First-principles data

* OH-covered am-InGaZnO₄ in a rearranged geometry, with 3.4 × 10¹⁴ OH/cm² replaced by Cl, reaction OH(surface) + 1/2 Cl2(g) → Cl(surface) + 1/2 O2(g) + 1/2 H2(g), in-plane supercell area: 1.16 nm2: r2SCAN+rVV10 (remark: not checked against measurements; a rebuilt layer, which a real surface needn't reach; one patch of a glass that a learned potential made) mean reaction energy (from zero up to this coverage) 0.87 eV
* initially clean InP(110) after adsorption of 8.2 F atoms per nm², reaction 1/2 F2(g) → F(surface), in-plane supercell area: 1.47 nm2: r2SCAN+rVV10 (remark: this method missed its lab check on metals; a rebuilt layer, which a real surface needn't reach) mean reaction energy (from zero up to this coverage) -3.52 eV, mean reaction energy (from 5.4 per nm² up to this coverage) -3.45 eV
* previously adsorbate-free (-111) face of monoclinic-phase ZrO₂ in which 5.3 oxygen atoms per nm² have been exchanged for sulfur, reaction O(surface) + H2S(g) → S(surface) + H2O(g), in-plane supercell area: 1.33 nm2: rev-vdW-DF2//r2SCAN+rVV10 (remark: not checked against measurements) mean reaction energy (from zero up to this coverage) 0.16 eV, mean reaction energy (from 3.0 per nm² up to this coverage) 0.48 eV
* Si(111), with one H on each top Si atom, after replacing 7.8 H per nm² by I, reaction H(surface) + 1/2 I2(g) → I(surface) + 1/2 H2(g), 1.15 nm² cell: RPBE//r2SCAN+rVV10 (remark: r2SCAN+rVV10 missed its lab check on metals) mean reaction energy (from zero up to this coverage) -0.22 eV
* OH-covered am-Al₂O₃ in a rearranged geometry, with 3.6 × 10¹⁴ OH/cm² replaced by Br, reaction OH(surface) + HBr(g) → Br(surface) + H2O(g), in-plane supercell area: 1.11 nm2: RPBE//r2SCAN+rVV10 (remark: not checked against measurements; a rebuilt layer, which a real surface needn't reach; one patch of a glass that a learned potential made) mean reaction energy (from zero up to this coverage) -0.13 eV, mean reaction energy (from 1.8 per nm² up to this coverage) -0.24 eV
* rearranged form of amorphous Si3N4 with NH2 and NH, after replacing 0.9 NH2 per nm² by Cl, reaction NH2(surface) + 1/2 Cl2(g) → Cl(surface) + 1/2 N2(g) + H2(g), 1.16 nm² cell: rev-vdW-DF2//r2SCAN+rVV10 (remark: not checked against measurements; its edge-sharing tetrahedra may be unusually reactive; one patch of a glass that a learned potential made) mean reaction energy (from zero up to this coverage) -0.59 eV
* clean Cu(110) surface after uptake of 1.4 S atoms/nm², reaction 1/2 S2(g) → S(surface), in-plane supercell area: 0.72 nm2: rev-vdW-DF2//r2SCAN+rVV10 (remark: r2SCAN+rVV10 missed its lab check) mean reaction energy (from zero up to this coverage) -2.45 eV
* initially bare wurtzite ZnO(10-10) with 6.0 O per 100 Å² each replaced by 2 Cl, reaction O(surface) + 2 HCl(g) → 2 Cl(surface) + H2O(g), in-plane supercell area: 1.34 nm2: HSE06//r2SCAN+rVV10 (remark: not checked against measurements) mean reaction energy (from zero up to this coverage) -2.11 eV, mean reaction energy (from 4.5 per nm² up to this coverage) -1.92 eV